Calculated properties

Q: What does harmonic transition-state theory on rev-vdW-DF2 give for the surface reaction SiH3N(C(CH3)(NCH3))(CH3)(ads) → Me-amd(ads) + SiH3(ads) on Ru(10-15) (Me-amd: N,N'-dimethylacetamidinate) (remark: this method missed its lab check on barriers; it probably has a faster way to split; further bonds break past the saddle)?
A: The base-10 logarithm of the forward reaction rate constant in s⁻¹ at 200 °C is 4.6, the base-10 logarithm of the forward reaction rate constant in s⁻¹ at 300 °C is 6.2, the base-10 logarithm of the forward reaction rate constant in s⁻¹ at 400 °C is 7.3, the common logarithm of the rate constant of the back reaction in s⁻¹ per site, at 300 °C and unit coverages is 3.5 and the log10 of the reaction probability per incident gas molecule at 300 °C is 0.0.